DFT results

PBEsol predicts that a neutral Vac_Al center in Al2 N4 Sc1 Y1 [R-3m] (32 atoms/cell) (remark: doubtful: the moment doesn't fit the electron count, so bands are partly filled on this k-mesh) has a total spin moment per cell of 1.517 μB and a maximum local spin moment of 0.190 μB. LDA gives a Ga_Ni center in F4 Mn1 Ni1 [Cmmm] (sublattice concentration 1/4) a total spin moment per cell of 15 μB and a maximum local spin moment of 4.535 μB. r2SCAN predicts that a Mg_Si center (site 4 of 4) in Ge1 Si4 [R-3m] (4.17% Mg substitution) (remark: doubtful: the moment doesn't fit the electron count, so bands are partly filled on this k-mesh) has a total spin moment per cell of 0.868 μB and a maximum local spin moment of 0.057 μB. LDA gives a neutral Vac_As center in As1 Be1 K4 P1 [R3m] (28 atoms/cell) (remark: doubtful) a total spin moment per cell of 0.001 μB and a maximum local spin moment of 0.000 μB. r2SCAN+rVV10 predicts that a neutral Te_Sb center in a sheet of Bi1 Sb1 Te3 (20 atoms/cell) (remark: doubtful) has a total spin moment per cell of 0.333 μB and a maximum local spin moment of 0.103 μB. PBE predicts that a Pb_Bi center in a sheet of Bi2 Ge1 Te4 (in-plane biaxial strain ε = +1%, substitution fraction 1/8) (remark: doubtful) has a total spin moment per cell of 0.491 μB and a maximum local spin moment of 0.056 μB. PW91 predicts that a Zn_In center (site 3 of 4) in In5 N8 Sc3 [Cmm2] (20% Zn substitution) (remark: doubtful) has a total spin moment per cell of 0.201 μB and a maximum local spin moment of 0.065 μB. PBEsol predicts that a Cu_Mg center (site 1 of 2) in Mg2 N4 Si1 Sn1 [I-4] (sublattice concentration 1/8) has a total spin moment per cell of 0.999 μB and a maximum local spin moment of 0.454 μB. r2SCAN+D3(BJ) predicts that a neutral Vac_Sb center in rhombohedral antimony telluride (35 atoms/cell) (remark: doubtful) has a total spin moment per cell of 0.014 μB and a maximum local spin moment of 0.001 μB. r2SCAN predicts that a neutral Vac_C center (next to 2 C) in C3 Ge1 [P-4m2] (32 atoms/cell) (remark: doubtful) has a total spin moment per cell of 1.914 μB. PBE predicts that Mn substituting for Zn in Mg2CdZnS4 [I-42m] (under +1.2% of biaxial strain in the (001) plane, 1 in 4) has a total spin moment per cell of 5 μB and a maximum local spin moment of 4.238 μB. PBEsol predicts that a Zn_Sc center in a sheet of Bi1 S1 Sc1 Te2 (25% Zn substitution) (remark: doubtful: the moment doesn't fit the electron count, so bands are partly filled on this k-mesh) has a total spin moment per cell of 0.556 μB and a maximum local spin moment of 0.057 μB. LDA gives a neutral Vac_Ga center (site 2 of 2) in Ga2 In1 O6 Sc1 [R3] (40 atoms/cell) a total spin moment per cell of 3 μB and a maximum local spin moment of 0.554 μB. HSE06 gives N substituting for O (next to 4 Be) in Be3CuO4 [Amm2] (1 in 16) a total spin moment per cell of 5 μB and a maximum local spin moment of 0.822 μB. PBEsol predicts that a neutral Al vacancy (site 1 of 2) in GaAl2N3 [Cmc21] (48-atom cell) has a total spin moment per cell of 3 μB and a maximum local spin moment of 0.445 μB. r2SCAN gives a Sb_S center in pyrite-type CdS2 (sublattice concentration 1/16) (remark: doubtful) a total spin moment per cell of 0.406 μB and a maximum local spin moment of 0.081 μB.